First-principles data

[DFT (r2SCAN)] Sc4Sb3Se (space group Cmmm) (remark: +1.07 eV on another face): E_ads(H) − E_ads(NH2) (r²SCAN) = 0.84 eV
[r2SCAN+rVV10] InTe2Se (space group P2_1/m): mean atomic volume = 29.7 Å³ per atom
[r2SCAN+rVV10] Na4HgSe3 (space group Cc): shear modulus μ = 8 GPa, Young's modulus (Y) = 22 GPa
[DFT (PBEsol)] Ni3In2Se2 (space group R-3m): formation energy per atom = -0.35 eV/atom
[DFT (r2SCAN)] YRh16Pt7 (space group Cm), (110) surface: surface energy per unit area = 2.22 J/m2
[HSE06, as a correction to r2SCAN+rVV10] ZnMnO3 (space group R-3), (0001) surface: E_vac − E_VBM (HSE06) = 7.18 eV, HSE06 electron affinity of the most stable surface = 3.80 eV
[G0W0@r2SCAN (with r2SCAN's spin-orbit coupling added)] Ag2Ga2Se3S (space group C2): theoretical minimum direct band gap (G0W0+SOC) = 1.83 eV, lowest direct bandgap relative to the fundamental bandgap (one-shot GW with spin-orbit interaction) = 0.00 eV
[hybrid DFT (HSE06)] zinc chromite (ZnCr2O4) (space group Fd-3m): theoretical E_gap = 4.61 eV
[the study of a defect (r2SCAN, against HSE06's band edges, with one trapped carrier's self-interaction removed)] Zn2Ti3O8 (space group P6_3mc), interstitial Al atom: E_form (mid-gap Fermi level, growth conditions favoring the defect) = -2.40 eV, midgap interstitial formation energy E_form relative to the elemental phase = -5.95 eV
[DFT (r2SCAN)] Ag13Zn2 (space group P-1): compression modulus = 99 GPa
[DFT (r2SCAN)] BaCaTi2O6 (space group Fm-3m): compression modulus = 187 GPa
[r2SCAN+rVV10] Sc2GeSe (space group R-3m), neutral Se monovacancy: change in total supercell magnetisation on introducing a vacancy = 1.02 μB
[DFT (r2SCAN)] LiEuCu2As2 (space group P-3m1): mean atomic volume = 17.2 Å³ per atom
[r2SCANh] PbMg40Zn7N32 (space group Imm2): theoretical E_gap = 1.11 eV
[the study of doping limits (r2SCAN+rVV10, against HSE06's band edges)] Cd5Te4S (space group R3m): n-type doping limit below the conduction band minimum = -0.58 eV, p-type pinning energy relative to the VBM = -0.24 eV
[DFT (r2SCAN)] Zr2TiO6 (space group P21/c): ion-clamped dielectric constant (r²SCAN) = 5.31
[r2SCAN+rVV10] SbTe2 (space group P-3m1), (01-13) surface: surface energy per unit area = 0.26 J/m2
[DFT (r2SCAN)] BaSnO2(001) slab (space group C2/c): ionization potential (IP) = 3.00 eV
[r2SCAN+rVV10] Nd2CuTe4 (space group P21): formation energy per atom = -1.25 eV/atom
[DFT (r2SCAN)] KSrNb2O6 (space group P4/mmm): compression modulus = 194 GPa
[r2SCAN+rVV10] Na2TiTeO6 (space group R3): net spin moment = 0.00 Bohr magnetons per atom
[rev-vdW-DF2] LaAuBi2 (space group P4/nmm): net spin moment = 0.00 Bohr magnetons per atom
[hybrid DFT (HSE06)] MgSiAsP (space group I2_12_12_1): theoretical smallest direct gap = 1.89 eV, bandgap calculated with spin–orbit coupling (SOC) = 1.87 eV
[hybrid DFT (HSE06)] sodium indate (NaInO2) (space group R-3m): theoretical smallest direct gap = 3.67 eV, bandgap calculated with spin–orbit coupling (SOC) = 3.59 eV; vs expt.: band gap 3.9 eV (powder)
[DFT (r2SCAN)] Bi7V24SbO72 (space group C2): theoretical E_gap = 2.66 eV
[r2SCAN+rVV10] NaSb(10-2) slab (space group P2_1/c): surface energy per unit area = 0.33 J/m2
[DFT (r2SCAN)] Sc3N2(0001) slab (space group R-3m): surface energy per unit area = 1.30 J/m2
[DFT (r2SCAN)] La2Sb (space group I4/mmm) (remark: the magnetic order is undecided): highest magnetic moment on any atom = 0.21 μB, magnetic polarization J = 0.10 T, absolute spin polarisation at the Fermi level = 13 %, FM stabilisation energy against the most favourable competing order = 3 meV per magnetic atom
[r2SCANh] Ag8Al7RhO16 (space group P-3m1): net spin moment = 0.00 Bohr magnetons per atom
[DFT (r2SCAN)] BaPt5Si2(001) slab (space group Immm): vacuum work function = 2.79 eV
[hybrid DFT (HSE06)] calcium tellurate (CaTeO4) (space group Pbcn): theoretical smallest direct gap = 4.39 eV
[DFT (r2SCAN)] Ca2Pd2Bi (space group Fdd2): mass per unit volume = 6.97 g/cm3, decomposition energy ΔEd (compound minus competing phases) = 108 meV per atom, cohesive energy per atom = 3.66 eV/atom, D(EF) = 0.63 per eV per atom